{"compound": "TS2 for NH₃-assisted Si–O hydrolysis of Si(OH)F₂-OSi(OH)₃ (SiO₂ cluster model) in water", "system": "3 further explicit waters, etchant at 1 mol/L, associative path; at this point: Si-O breaks", "method": "B3LYP-D4/C-PCM", "length of the Si–O bond to the leaving group [Å]": 2.562, "imaginary frequency (absolute value) [cm⁻¹]": 53}
{"compound": "first transition state in the aqueous cleavage of the Si-O bond of Si(OH)3-OAs(OH)2 (a cluster model of arsenic-doped oxide) by H2F3⁻", "system": "3 further explicit waters, etchant at 1 mol/L, associative path; at this point: Si-F forms and H transfer", "method": "B3LYP-D4/C-PCM", "length of the Si–O bond to the leaving group [Å]": 1.656, "imaginary frequency (absolute value) [cm⁻¹]": 168, "bond-forming Si–F distance [Å]": 2.290, "forming bond–leaving group bond angle [deg]": 174}